Calculated properties

compound	system	method	remark	result
amorphous mixed oxide of indium, gallium and zinc in the atomic proportions 1:3:2	O atom (bonded to 3 In and 1 Zn at 2.02 to 2.23 Å), pristine, quenched model 2	r2SCAN	such values missed their lab check; a learned potential made the glass	¹⁷O QCC (C_Q) -2.17 MHz; EFG asymmetry parameter η 0.76
InGaZnO₄ in a low-density amorphous state at 4.75 g/cm³	O atom (neighbours Ga at 1.91 Å (which has 4 O), In at 2.14 Å (5 O), Zn at 2.20 Å (3 O), In at 2.21 Å (4 O); 2.54 Å from the defect) at an O vacancy holding one H (charge +1; as H on metal; the missing O was bonded to 1 In, 1 Ga and 2 Zn; nearest metals Zn at 1.7 Å, Zn at 1.9 Å, Ga at 2.2 Å, In at 2.5 Å and Zn at 3.1 Å)	HSE06 on r2SCAN geometries	such values missed their lab check; a learned potential made the glass	¹⁷O QCC (C_Q) 2.28 MHz; EFG asymmetry parameter η 0.57
non-crystalline In-Zn oxide of metal composition In:Zn = 1:3	O atom (bonded to 4 Zn; 3.68 Å from the defect) at interstitial H (charge +1; as a hydroxyl; nearest metals Zn at 2.5 Å, In at 2.6 Å, Zn at 2.6 Å, Zn at 2.6 Å and Zn at 2.6 Å)	r2SCAN	such values missed their lab check; a learned potential made the glass	¹⁷O QCC (C_Q) 5.17 MHz; EFG asymmetry parameter η 0.13
non-crystalline In-Ga oxide of metal composition In:Ga = 1:5	O atom (bonded to 3 Ga at 1.86 to 2.10 Å), pristine, quenched model 1	LAK on r2SCAN geometries	such values missed their lab check; a learned potential made the glass; the sign means little, as η is near 1	¹⁷O QCC (C_Q) 3.77 MHz
amorphous mixed oxide of indium, gallium and zinc in the atomic proportions 3:1:2	O atom (bonded to 2 In and 1 Zn; 2.80 Å from the defect) at interstitial H (charge -1; as a hydroxyl; nearest metals In at 2.4 Å, In at 2.5 Å, Ga at 2.6 Å, Zn at 2.7 Å and Zn at 2.8 Å)	LAK on r2SCAN geometries	such values missed their lab check; a learned potential made the glass; metals trap two of the electrons, and in HSE06 such forms are almost never as stable as charge +1	¹⁷O QCC (C_Q) 5.15 MHz
amorphous mixed oxide of indium, gallium and zinc in the atomic proportions 1:1:2	O atom (bonded to 2 In and 1 Ga; to 2 In, 1 Ga and 1 Zn without the defect; 3.33 Å from the defect) at an O vacancy holding one H (charge -1; as H on metal; the missing O was bonded to 1 In, 1 Ga and 2 Zn; nearest metals Zn at 1.9 Å, Zn at 1.9 Å, In at 2.5 Å, Ga at 2.9 Å and In at 3.4 Å)	LAK on r2SCAN geometries	such values missed their lab check; a learned potential made the glass; it may ionize in a larger cell; metals trap two of the electrons, and in HSE06 such forms are almost never as stable as charge +1; includes a lasting rearrangement of the glass	¹⁷O QCC (C_Q) 4.10 MHz
amorphous mixed oxide of indium, gallium and zinc in the atomic proportions 5:1:6	O atom (neighbours Zn at 1.93 Å (which has 3 O), Zn at 2.03 Å (4 O), In at 2.06 Å (4 O), Zn at 2.15 Å (4 O); 2.59 Å from the defect) at interstitial H (charge -1; as H on metal; nearest metals Zn at 1.7 Å, Zn at 1.7 Å, Zn at 1.8 Å, In at 2.9 Å and Zn at 3.3 Å)	r2SCAN	such values missed their lab check; a learned potential made the glass; usually not the lowest form at this charge; includes a lasting rearrangement of the glass	¹⁷O QCC (C_Q) -2.24 MHz; EFG asymmetry parameter η 0.68
amorphous In-Ga-Zn oxide (In:Ga:Zn = 2:1:1)	O atom (bonded to 3 In at 2.10 to 2.23 Å), defect-free, quenched sample 6	r2SCAN with semicore states	such values missed their lab check; a learned potential made the glass	¹⁷O QCC (C_Q) 3.44 MHz
amorphous mixed oxide of indium, gallium and zinc in the atomic proportions 1:1:4	O atom (bonded to 4 Zn; 3.02 Å from the defect) at an O vacancy holding one H (charge +1; as H on metal; the missing O was bonded to 4 Zn; nearest metals Zn at 2.0 Å, Zn at 2.0 Å, Zn at 2.0 Å, Zn at 3.0 Å and Zn at 3.4 Å)	HSE06 on r2SCAN geometries	such values missed their lab check; a learned potential made the glass; the sign means little, as η is near 1	¹⁷O QCC (C_Q) 1.77 MHz
non-crystalline In-Zn oxide of metal composition In:Zn = 1:2	O atom (bonded to 1 In and 3 Zn; 3.48 Å from the defect) at interstitial H (charge -1; as a hydroxyl; nearest metals Zn at 2.5 Å, Zn at 2.5 Å, In at 2.5 Å, Zn at 2.6 Å and Zn at 2.8 Å)	r2SCAN	such values missed their lab check; a learned potential made the glass; metals trap two of the electrons, and in HSE06 such forms are almost never as stable as charge +1	¹⁷O QCC (C_Q) 2.19 MHz; EFG asymmetry parameter η 0.02
amorphous mixed oxide of indium, gallium and zinc in the atomic proportions 2:3:1	O atom (bonded to 3 Ga; 2.87 Å from the defect) at interstitial H (charge +1; as a hydroxyl; nearest metals Ga at 2.6 Å, In at 2.6 Å, Ga at 2.7 Å, In at 2.8 Å and In at 3.0 Å)	LAK on r2SCAN geometries	such values missed their lab check; a learned potential made the glass	¹⁷O QCC (C_Q) 4.43 MHz
amorphous mixed oxide of indium, gallium and zinc in the atomic proportions 5:1:3	O atom (bonded to 2 In, 1 Ga and 1 Zn; 2.79 Å from the defect) at interstitial H (charge -1; as a hydroxyl; nearest metals Zn at 2.4 Å, Zn at 2.4 Å, In at 2.7 Å, In at 2.7 Å and Ga at 2.7 Å)	HSE06 on r2SCAN geometries	such values missed their lab check; a learned potential made the glass; it may ionize in a larger cell; metals trap two of the electrons, and in HSE06 such forms are almost never as stable as charge +1; the sign means little, as η is near 1	¹⁷O QCC (C_Q) -1.55 MHz
amorphous mixed oxide of indium, gallium and zinc in the atomic proportions 2:1:3	O atom (bonded to 3 In and 1 Ga; 3.97 Å from the defect) at an O vacancy (charge +2; the missing O was bonded to 2 In and 1 Zn; nearest metals Zn at 2.1 Å, In at 2.2 Å, In at 2.3 Å, In at 3.3 Å and Zn at 3.5 Å)	HSE06 on r2SCAN geometries	such values missed their lab check; a learned potential made the glass	¹⁷O QCC (C_Q) 2.88 MHz
amorphous mixed oxide of indium, gallium and zinc in the atomic proportions 1:3:6	O atom (bonded to 2 In and 2 Zn; 3.76 Å from the defect) at an O vacancy holding two H (charge 0; as two H on metals; the missing O was bonded to 1 In, 1 Ga and 2 Zn; nearest metals Ga at 1.8 Å, Zn at 1.8 Å, Zn at 2.5 Å, In at 2.9 Å and Zn at 3.5 Å)	HSE06 on r2SCAN geometries	such values missed their lab check; a learned potential made the glass; includes a lasting rearrangement of the glass	¹⁷O QCC (C_Q) 2.36 MHz
amorphous mixed oxide of indium, gallium and zinc in the atomic proportions 10:1:1	O atom (bonded to 2 In and 1 Ga; 3.73 Å from the defect) at interstitial H (charge -1; as a hydroxyl; nearest metals In at 2.4 Å, In at 2.5 Å, In at 2.6 Å, In at 2.9 Å and In at 3.1 Å)	HSE06 on r2SCAN geometries	such values missed their lab check; a learned potential made the glass; it may ionize in a larger cell; metals trap two of the electrons, and in HSE06 such forms are almost never as stable as charge +1	¹⁷O QCC (C_Q) 4.89 MHz
non-crystalline In-Ga oxide of metal composition In:Ga = 1:1	O atom (bonded to 2 In and 2 Ga; 3.65 Å from the defect) at interstitial H (charge +1; as a hydroxyl; nearest metals In at 2.7 Å, In at 2.7 Å, In at 2.7 Å, Ga at 3.0 Å and In at 3.3 Å)	HSE06 on r2SCAN geometries	such values missed their lab check; a learned potential made the glass	¹⁷O QCC (C_Q) -2.36 MHz